Simulation summary

r²SCAN+rVV10 gives H2 adsorbed on a full inhibitor layer of trimethoxy(phenyl)silane (bound by SiPh(OMe)3 → SiC9H13O3* + ½ H2; 1.3 per nm²) on pristine W(110) (1.48 nm² cell) (remark: some of the layer's molecules broke further as it was packed) a Δμz of the cell on adsorption, with z along the outward normal and positive meaning positive end outward of -0.01 e Å, an adsorption-induced work function change of 0.02 eV, a shift in the adsorption energy due to zero-point vibrations of 0.06 eV and a ΔS_ads^harm at 250 °C, 1 bar of -77 J/(mol K).

r²SCAN+rVV10 predicts that H2 adsorbed on amorphous HfO2 with an OH density of 6.7 nm⁻² and an adsorbed O-Ru(cymene)(chd·H)* left by O-H* + Ru(cymene)(chd) (1.19 nm² cell) (remark: one patch of a glass that a learned potential made) has a Δμz of the cell on adsorption, with z along the outward normal and positive meaning positive end outward of -0.01 e Å, a shift in the adsorption energy due to zero-point vibrations of 0.07 eV and a ΔS_ads^harm at 250 °C, 1 bar of -86 J/(mol K).

r²SCAN+rVV10 predicts that bis(cyclopentadienyl)ruthenium adsorbed on pristine Ir(111) (1.02 nm² cell) (remark: crowded by its periodic images; the adsorbed molecule has a nearly broken bond) has a Δμz of the cell on adsorption, with z along the outward normal and positive meaning positive end outward of 0.96 e Å, an adsorption-induced work function change of -1.71 eV, a shift in the adsorption energy due to zero-point vibrations of -0.03 eV and a ΔS_ads^harm at 250 °C, 1 bar of -197 J/(mol K).

r²SCAN+rVV10 predicts that H2O adsorbed on a full inhibitor layer of CF3COOH (bound by CF3COOH + OH* → C2O2F3* + H2O; 3.4 per nm²) on amorphous SiO2 with 4.1×10¹⁴ OH/cm² (1.45 nm² cell) (remark: one patch of a glass that a learned potential made; the slab has a lower form) has a Δμz of the cell on adsorption, with z along the outward normal and positive meaning positive end outward of 0.02 e Å, a shift in the adsorption energy due to zero-point vibrations of 0.10 eV and a ΔS_ads^harm at 250 °C, 1 bar of -142 J/(mol K).

r²SCAN+rVV10 predicts that H2 adsorbed on O-MoO2Br*-bearing amorphous TiO2 surface with 4.1 OH per nm², made by O-H* + MoO2Br2 → O-MoO2Br* + HBr (1.46 nm² cell) (remark: one patch of a glass that a learned potential made; the precursor's own reaction is doubtful) has a Δμz of the cell on adsorption, with z along the outward normal and positive meaning positive end outward of 0.00 e Å, a shift in the adsorption energy due to zero-point vibrations of 0.05 eV and a ΔS_ads^harm at 250 °C, 1 bar of -67 J/(mol K).

r²SCAN+rVV10 predicts that tetrakis(ethylmethylamido)hafnium adsorbed on clean NiAl(110) (0.92 nm² cell) (remark: crowded by its periodic images) has a Δμz of the cell on adsorption, with z along the outward normal and positive meaning positive end outward of 0.80 e Å, an adsorption-induced work function change of -1.57 eV, a shift in the adsorption energy due to zero-point vibrations of 0.11 eV and a ΔS_ads^harm at 250 °C, 1 bar of -296 J/(mol K).

r²SCAN+rVV10 predicts that tricarbonyl(cycloheptatriene)molybdenum adsorbed on amorphous WO3 with 4.1 OH per nm² (a model of tungsten's native oxide) (1.46 nm² cell) (remark: one patch of a glass that a learned potential made) has a Δμz of the cell on adsorption, with z along the outward normal and positive meaning positive end outward of 0.49 e Å, a shift in the adsorption energy due to zero-point vibrations of 0.03 eV and a ΔS_ads^harm at 250 °C, 1 bar of -197 J/(mol K).

r²SCAN+rVV10 predicts that H2O adsorbed on a full inhibitor layer of 3-hexyne (bound by hexyne → C6H9* + ½ H2; 3.4 per nm²) on bare Co(0001) (1.47 nm² cell) has a Δμz of the cell on adsorption, with z along the outward normal and positive meaning positive end outward of -0.21 e Å, an adsorption-induced work function change of 0.25 eV, a shift in the adsorption energy due to zero-point vibrations of 0.04 eV and a ΔS_ads^harm at 250 °C, 1 bar of -96 J/(mol K).

r²SCAN+rVV10 gives (cyclopentadienyl)tris(dimethylamido)hafnium adsorbed on TiN(111) surface with 1 ML of F at the lattice positions of the next N layer (0.93 nm² cell) a Δμz of the cell on adsorption, with z along the outward normal and positive meaning positive end outward of 0.04 e Å, an adsorption-induced work function change of -0.07 eV, a shift in the adsorption energy due to zero-point vibrations of 0.03 eV and a ΔS_ads^harm at 250 °C, 1 bar of -210 J/(mol K).

r²SCAN+rVV10 gives tricarbonyl(2,3-dimethylbutadiene)ruthenium adsorbed on Si(100)-(2×1) surface with one OH and one H per dimer and all OH groups aligned on one side of the row (1.18 nm² cell) a Δμz of the cell on adsorption, with z along the outward normal and positive meaning positive end outward of 0.02 e Å, a shift in the adsorption energy due to zero-point vibrations of 0.03 eV and a ΔS_ads^harm at 250 °C, 1 bar of -195 J/(mol K).

r²SCAN+rVV10 gives bis(cyclopentadienyl)ruthenium adsorbed on clean NiSi(010) (Pnma setting, b the shortest axis) (1.13 nm² cell) (remark: the adsorbed molecule has a nearly broken bond; the slab has a lower form) a Δμz of the cell on adsorption, with z along the outward normal and positive meaning positive end outward of 0.66 e Å, an adsorption-induced work function change of -1.06 eV, a shift in the adsorption energy due to zero-point vibrations of -0.04 eV and a ΔS_ads^harm at 250 °C, 1 bar of -178 J/(mol K).

r²SCAN+rVV10 gives bis(ethylbenzene)molybdenum adsorbed on β-Si3N4(0001) with 6.0 OH/nm² and 6.0 NH/nm² (1.50 nm² cell) (remark: the slab has a lower form) a Δμz of the cell on adsorption, with z along the outward normal and positive meaning positive end outward of 0.64 e Å, a shift in the adsorption energy due to zero-point vibrations of 0.04 eV and a ΔS_ads^harm at 250 °C, 1 bar of -197 J/(mol K).

r²SCAN+rVV10 gives tris(acetylacetonato)ruthenium adsorbed on bare Ru(0001) (1.57 nm² cell) (remark: crowded by its periodic images; the adsorbed molecule has a nearly broken bond) a Δμz of the cell on adsorption, with z along the outward normal and positive meaning positive end outward of 1.54 e Å, an adsorption-induced work function change of -1.81 eV, a shift in the adsorption energy due to zero-point vibrations of -0.13 eV and a ΔS_ads^harm at 250 °C, 1 bar of -288 J/(mol K).

r²SCAN+rVV10 predicts that tetrakis(tert-butoxo)hafnium adsorbed on 4H-SiC(0001) slab with every top-layer silicon atom terminated by one OH group (1.80 nm² cell) (remark: on the hexagonally stacked one of this polytype's two terraces) has a Δμz of the cell on adsorption, with z along the outward normal and positive meaning positive end outward of 0.02 e Å, a shift in the adsorption energy due to zero-point vibrations of 0.04 eV and a ΔS_ads^harm at 250 °C, 1 bar of -221 J/(mol K).

r²SCAN+rVV10 gives bis(ethylbenzene)molybdenum adsorbed on amorphous Al2O3 with 7.2 F per nm² (2.22 nm² cell) (remark: one patch of a glass that a learned potential made; the slab has a lower form) a Δμz of the cell on adsorption, with z along the outward normal and positive meaning positive end outward of 1.17 e Å, a shift in the adsorption energy due to zero-point vibrations of 0.05 eV and a ΔS_ads^harm at 250 °C, 1 bar of -199 J/(mol K).

r²SCAN+rVV10 predicts that Mo(CO)6 adsorbed on Si0.5Ge0.5(100) with Si-OH and Ge-H on every dimer, zigzagging between the two sides of the row (1.22 nm² cell) (remark: one random arrangement of the alloy) has a Δμz of the cell on adsorption, with z along the outward normal and positive meaning positive end outward of -0.06 e Å, a shift in the adsorption energy due to zero-point vibrations of 0.02 eV and a ΔS_ads^harm at 250 °C, 1 bar of -173 J/(mol K).

r²SCAN+rVV10 predicts that bis(ethylbenzene)molybdenum adsorbed on bare c-TaN(100) (distorted) (1.54 nm² cell) (remark: a structure isn't fully relaxed; the adsorbed molecule has a nearly broken bond; the ideal slab's distortion is peculiar to this cell) has a Δμz of the cell on adsorption, with z along the outward normal and positive meaning positive end outward of 0.18 e Å, an adsorption-induced work function change of -0.25 eV, a shift in the adsorption energy due to zero-point vibrations of -0.05 eV and a ΔS_ads^harm at 250 °C, 1 bar of -215 J/(mol K).

r²SCAN+rVV10 gives H2 adsorbed on a full inhibitor layer of pyridine (bound by pyridine → C5H4N* + ½ H2; 4.2 per nm²) on pristine Pt(111) (1.67 nm² cell) a Δμz of the cell on adsorption, with z along the outward normal and positive meaning positive end outward of -0.01 e Å, an adsorption-induced work function change of 0.01 eV, a shift in the adsorption energy due to zero-point vibrations of 0.05 eV and a ΔS_ads^harm at 250 °C, 1 bar of -68 J/(mol K).

r²SCAN+rVV10 predicts that H2 adsorbed on Cu2O(100) with 5.6 bridging OH per nm² (a model of copper's native oxide), carrying the product of O-H* + MoOCl4 → O-MoOCl3* + HCl (1.43 nm² cell) (remark: the precursor's own reaction is doubtful) has a Δμz of the cell on adsorption, with z along the outward normal and positive meaning positive end outward of 0.01 e Å, a shift in the adsorption energy due to zero-point vibrations of 0.04 eV and a ΔS_ads^harm at 250 °C, 1 bar of -64 J/(mol K).

r²SCAN+rVV10 predicts that methoxo(methyl)bis(methylcyclopentadienyl)hafnium adsorbed on amorphous Si2N2O with 1.7 NH2, 3.4 OH and 3.4 NH per nm² (1.18 nm² cell) (remark: one patch of a glass that a learned potential made; the slab has a lower form) has a Δμz of the cell on adsorption, with z along the outward normal and positive meaning positive end outward of -0.05 e Å, a shift in the adsorption energy due to zero-point vibrations of 0.04 eV and a ΔS_ads^harm at 250 °C, 1 bar of -210 J/(mol K).

r²SCAN+rVV10 gives H2 adsorbed on a full inhibitor layer of (diethylamino)trimethylsilane (bound by SiMe3(NEt2) → C4H10N* + SiC3H9*; 1.3 per nm²) on pristine Mo(110) (1.54 nm² cell) a Δμz of the cell on adsorption, with z along the outward normal and positive meaning positive end outward of -0.01 e Å, an adsorption-induced work function change of 0.01 eV, a shift in the adsorption energy due to zero-point vibrations of 0.14 eV and a ΔS_ads^harm at 250 °C, 1 bar of -118 J/(mol K).

r²SCAN+rVV10 gives H2 adsorbed on hydroxylated monoclinic ZrO2(-111), with 4.5 bridging OH per nm², carrying the product of O-H* + MoOF4 → O-MoOF3* + HF (1.33 nm² cell) (remark: includes a rearrangement of the surface) a Δμz of the cell on adsorption, with z along the outward normal and positive meaning positive end outward of -0.03 e Å, a shift in the adsorption energy due to zero-point vibrations of 0.12 eV and a ΔS_ads^harm at 250 °C, 1 bar of -105 J/(mol K).

r²SCAN+rVV10 predicts that HfCl4 adsorbed on H-capped germanium (100)-(2×1) surface, one H on each atom of the dimers (1.28 nm² cell) has a Δμz of the cell on adsorption, with z along the outward normal and positive meaning positive end outward of -0.27 e Å, a shift in the adsorption energy due to zero-point vibrations of 0.01 eV and a ΔS_ads^harm at 250 °C, 1 bar of -161 J/(mol K).

r²SCAN+rVV10 predicts that H2O adsorbed on a full inhibitor layer of acetylacetone (enol) (bound by Hacac + OH* → C5H7O2* + H2O; 2.5 per nm²) on disordered RuO2 layer on Ru(0001), with 3.8 OH per nm² (a model of ruthenium's native oxide) (1.57 nm² cell) (remark: one patch of a glass that a learned potential made) has a Δμz of the cell on adsorption, with z along the outward normal and positive meaning positive end outward of -0.02 e Å, an adsorption-induced work function change of 0.03 eV, a shift in the adsorption energy due to zero-point vibrations of 0.11 eV and a ΔS_ads^harm at 250 °C, 1 bar of -163 J/(mol K).

r²SCAN+rVV10 gives H2 adsorbed on amorphous Ta2O5 (4.7 OH per nm²) with Mo(NtBu)2(NMe2)2 chemisorbed at a surface O-H site as O-Mo(NtBu)2(NMe2)* after loss of one dimethylamine molecule (1.27 nm² cell) (remark: one patch of a glass that a learned potential made; the reference surface relaxed to a lower form; the slab has a lower form) a Δμz of the cell on adsorption, with z along the outward normal and positive meaning positive end outward of 0.00 e Å, a shift in the adsorption energy due to zero-point vibrations of 0.05 eV and a ΔS_ads^harm at 250 °C, 1 bar of -72 J/(mol K).

r²SCAN+rVV10 predicts that H2O adsorbed on a full inhibitor layer of aniline (bound by aniline → C6H6N* + H*; 4.5 per nm²) on bare C54-TiSi2(001) (1.57 nm² cell) (remark: the slab has a lower form) has a Δμz of the cell on adsorption, with z along the outward normal and positive meaning positive end outward of 0.11 e Å, an adsorption-induced work function change of -0.13 eV, a shift in the adsorption energy due to zero-point vibrations of 0.10 eV and a ΔS_ads^harm at 250 °C, 1 bar of -149 J/(mol K).

r²SCAN+rVV10 gives tris(acetylacetonato)rhodium adsorbed on pristine Cu(111) (1.48 nm² cell) (remark: a lower, reacted state exists) a Δμz of the cell on adsorption, with z along the outward normal and positive meaning positive end outward of 1.17 e Å, an adsorption-induced work function change of -1.43 eV, a shift in the adsorption energy due to zero-point vibrations of -0.05 eV and a ΔS_ads^harm at 250 °C, 1 bar of -219 J/(mol K).

r²SCAN+rVV10 predicts that Mo(CO)6 adsorbed on GaN(0001), with OH on three in four of the top Ga atoms and H2O on the rest (1.05 nm² cell) (remark: the polar slab has an unscreened field; the slab has a lower form) has a Δμz of the cell on adsorption, with z along the outward normal and positive meaning positive end outward of 0.02 e Å, a shift in the adsorption energy due to zero-point vibrations of 0.01 eV and a ΔS_ads^harm at 250 °C, 1 bar of -166 J/(mol K).